Computed values

subsurface interstitial O under the Al-terminated NiAl(100) surface, 1.5 O atoms/nm², most stable site up to 2.15 Å deep by rev-vdW-DF2 => vibrational frequency of O in the fixed host (lowest of three modes) 305 cm⁻¹, vibrational frequency of O in the fixed host (middle of three modes) 461 cm⁻¹, vibrational frequency of O in the fixed host (highest of three modes) 491 cm⁻¹
O at a subsurface interstitial site of FM Co(0001), least tightly bound of 2 adsorbed O per cell (4.2 per nm²), incorporated at its most favorable site up to 2.15 Å into the slab, with the others kept on the surface by rev-vdW-DF2 => vibrational frequency of O in the fixed host (lowest of three modes) 383 cm⁻¹, vibrational frequency of O in the fixed host (middle of three modes) 490 cm⁻¹, vibrational frequency of O in the fixed host (highest of three modes) 558 cm⁻¹
subsurface O interstitial in Cu(111), least tightly bound of 5 adsorbed O per cell (9.9 per nm²), incorporated at its most favorable site up to 2.15 Å into the slab, with the others kept on the surface by rev-vdW-DF2 (remark: the layer reconstructs the surface, and other reconstructions may be lower; a host atom moved far off its site; metastable, as a structure with a displaced host atom lies lower) => vibrational frequency of O in the fixed host (lowest of three modes) 166 cm⁻¹, vibrational frequency of O in the fixed host (middle of three modes) 294 cm⁻¹, vibrational frequency of O in the fixed host (highest of three modes) 439 cm⁻¹
subsurface O interstitial in Pd(111), least tightly bound of 6 adsorbed O per cell (10.1 per nm²), incorporated at its most favorable site up to 2.15 Å into the slab, with the others kept on the surface by rev-vdW-DF2 (remark: a host atom moved far off its site; metastable, as a structure with a displaced host atom lies lower) => vibrational frequency of O in the fixed host (lowest of three modes) 411 cm⁻¹, vibrational frequency of O in the fixed host (middle of three modes) 524 cm⁻¹, vibrational frequency of O in the fixed host (highest of three modes) 613 cm⁻¹
interstitial O atom just below the stepped (10-15) surface of ruthenium, 5 O* per cell, areal density 4.9 nm⁻², weakest-binding one moved to its minimum-energy site 2.15–4.3 Å under the surface, other O* staying adsorbed by rev-vdW-DF2 => vibrational frequency of O in the fixed host (lowest of three modes) 598 cm⁻¹, vibrational frequency of O in the fixed host (middle of three modes) 613 cm⁻¹, vibrational frequency of O in the fixed host (highest of three modes) 719 cm⁻¹
the transition state for diffusion of O into the W(110) surface, the most weakly bound atom of an adsorbed layer of 10.5 O atoms/nm² (6 per cell), with the others left on the surface, between its most stable site on the surface and that up to 2.15 Å deep by rev-vdW-DF2 (remark: rough, as the saddle is mainly a motion of other atoms; the saddle leads to a state with another adatom moved) => vibrational frequency of O in the fixed host (lower of two modes across the path) 657 cm⁻¹, vibrational frequency of O in the fixed host (higher of two modes across the path) 728 cm⁻¹